Simulation summary

The (130) surface of BaYAgSe2S (Cmcm) (ending in Ag over BaS, from the bulk band edges) was studied in r2SCAN+rVV10, where its E_vac − E_VBM equals 4.46 eV.
Within r2SCAN, the (001) surface plane of RuSr₂O₅ (Pnma, orthorhombic) (outermost layer Sr, subsurface O, from the bulk band edges) is found to have an E_vac − E_VBM of 3.46 eV.
Within HSE06, the (001) surface of Ti9O17 (P-1) (ending in O over Ti2O, from the bulk band edges) is found to have an E_vac − E_VBM of 4.51 eV.
Within HSE06, the (110) surface plane of ZnBeSi₂P₄ (I4̄, tetragonal) (outermost layer ZnSiP₂, subsurface BeSiP₂, from the bulk band edges) is found to have an E_vac − E_VBM of 5.91 eV.
The (100) surface of Ag2SnTe2Se (Cmc21) (ending in Te over Ag, from the bulk band edges) was studied in r2SCAN+rVV10, where its E_vac − E_VBM equals 5.05 eV.
Within r2SCAN, the (011) surface plane of potassium aurate (KAuO₂) (Pmmm, orthorhombic) (outermost layer O, subsurface KAu, from the bulk band edges) is found to have an E_vac − E_VBM of 5.17 eV.
The (0001) surface plane of ScAgP₂Se₆ (P3̄1c, trigonal) (outermost layer 3 Se, subsurface P, from the bulk band edges) was studied in HSE06, where its E_vac − E_VBM equals 6.19 eV.
Within r2SCAN+rVV10, the (210) surface plane of Cd₄TeSe₃ (P4̄3m, cubic) (outermost layer a half-occupied layer of Se, subsurface Cd, from the bulk band edges) is found to have an E_vac − E_VBM of 6.23 eV.
The (100) surface plane of PtPd₃S₄ (P4₂/m, tetragonal) (outermost layer a half-occupied layer of Pd, subsurface Pd and 2 S, from the bulk band edges) was studied in r2SCAN, where its E_vac − E_VBM equals 5.41 eV.
Within r2SCAN+rVV10, the (001) surface of Ag2CuVTe4 (P-42m) (ending in half a plane of Cu over 2 Te, from the bulk band edges) is found to have an E_vac − E_VBM of 4.45 eV.
Within HSE06, the (100) surface plane of Ge₅Si₁₁ (Cm, monoclinic) (outermost layer GeSi₃, subsurface GeSi₃, GeSi₃, GeSi₃ and GeSi₃, from the bulk band edges) is found to have an E_vac − E_VBM of 5.10 eV.
Within HSE06, the (213̄0) surface plane of NaCs₂C₆N₉ (P6₃/m, hexagonal) (outermost layer 0.5 N (out of 2 N), subsurface C, N (out of CN₂), 0.5 N (out of NaN), C, N (out of CN₂), Cs, a half-occupied layer of N and C, from the bulk band edges) is found to have an E_vac − E_VBM of 7.03 eV.
The (211) surface plane of α-manganese tetrafluoride (outermost layer F, subsurface F and 3 F, from the bulk band edges) was studied in r2SCAN+U, where its E_vac − E_VBM equals 10.23 eV.
Within HSE06, the (101̄0) surface plane of Ca₂BaSe₃ (P3̄m1, trigonal) (outermost layer a half-occupied layer of BaSe, subsurface CaSe, from the bulk band edges) is found to have an E_vac − E_VBM of 4.69 eV.
The (10-10) surface of Sr3MnSn2O9 (P-3m1) (ending in half a plane of O over SrSnO, 2 O and SrSnO, from the bulk band edges) was studied in HSE06, where its E_vac − E_VBM equals 7.77 eV.
The (112) surface of CdSO4 (Cmcm) (ending in O over O and O, from the bulk band edges) was studied in r2SCAN, where its E_vac − E_VBM equals 8.17 eV.
The (201) surface of ScSe2 (C2/m) (ending in Se over Se and Sc, from the bulk band edges) was studied in HSE06, where its E_vac − E_VBM equals 6.16 eV.
The (0001) surface plane of 2H-tin disulfide (outermost layer S, subsurface Sn, from the bulk band edges) was studied in r2SCAN+rVV10, where its E_vac − E_VBM equals 6.97 eV. Measurements on SnS2 (P-3m1) find an ionisation energy of 6.44 eV (single crystal, 300 K, slight surface contamination, possible band bending, XPS).
Within HSE06, the (110) surface plane of AlAg₂BSe₄ (I4̄, tetragonal) (outermost layer Se, subsurface AgB, from the bulk band edges) is found to have an E_vac − E_VBM of 6.13 eV.
The (110) surface plane of Sr₆CoC₂N₇ (P2₁2₁2, orthorhombic) (outermost layer 2 Sr, subsurface N, from the bulk band edges) was studied in HSE06 (remark: The ionisation energy lies outside the usual range, so it may be wrong), where its E_vac − E_VBM equals 3.94 eV.
Within r2SCAN, the (301) surface plane of kyawthuite (bismuth antimonate) (C2/c, monoclinic) (outermost layer BiSbO₄, subsurface BiSbO₄, from the bulk band edges) is found to have an E_vac − E_VBM of 7.92 eV.
Within HSE06, the (101̄) surface plane of hafnium trisulfide (HfS₃) (P2₁/m, monoclinic) (outermost layer a half-occupied layer of S, subsurface Hf, a half-occupied layer of S and S, from the bulk band edges) is found to have an E_vac − E_VBM of 6.25 eV.
Within HSE06, the (001) surface plane of ZnCdMg₃₀O₃₂ (P4/mmm, tetragonal) (outermost layer Mg₈O₇, subsurface O, from the bulk band edges) is found to have an E_vac − E_VBM of 5.45 eV.
Within r2SCAN+rVV10, the (011) surface plane of Ba₆As₂PN (P2₁/c, monoclinic) (outermost layer a half-occupied layer of Ba, subsurface Ba, from the bulk band edges) is found to have an E_vac − E_VBM of 2.73 eV.
The (011) surface plane of ZnTmCsTe₃ (Cmcm, orthorhombic) (outermost layer Zn, subsurface Te, from the bulk band edges) was studied in HSE06 (remark: 4f levels left out), where its E_vac − E_VBM equals 5.08 eV.
Within r2SCAN+rVV10, the (010) surface of C2H4CuN8O2 (P-1) (ending in NH over N, from the bulk band edges) is found to have an E_vac − E_VBM of 6.73 eV.
Within HSE06, the (010) surface plane of ZrSr₂O₄ (Pbam, orthorhombic) (outermost layer SrO, subsurface O, from the bulk band edges) is found to have an E_vac − E_VBM of 5.13 eV.
Within HSE06, the (102) surface plane of Zn₃MgS₄ (I4̄2m, tetragonal) (outermost layer Zn3MgS4, subsurface Zn3MgS4, from the bulk band edges) is found to have an E_vac − E_VBM of 6.90 eV.
Within r2SCAN, the (100) surface plane of AgTi₄P₆O₂₄ (P1̄, triclinic) (outermost layer AgO (out of AgO₂), subsurface O, from the bulk band edges) is found to have an E_vac − E_VBM of 7.64 eV.
The (001) surface plane of vanadium pentafluoride (VF₅) (Pnma, orthorhombic) (outermost layer a half-occupied layer of F, subsurface F, from the bulk band edges) was studied in r2SCAN+rVV10, where its E_vac − E_VBM equals 10.85 eV.
The (010) surface of ScV2O6 (Cm) (ending in ScV2O6 over ScV2O6, from the bulk band edges) was studied in r2SCAN+U, where its E_vac − E_VBM equals 6.14 eV.
The (010) surface plane of trititanium pentoxide (Ti₃O₅) (C2/m, monoclinic) (outermost layer Ti₃O₅, subsurface Ti₃O₅, from the bulk band edges) was studied in r2SCAN+U, where its E_vac − E_VBM equals 3.88 eV.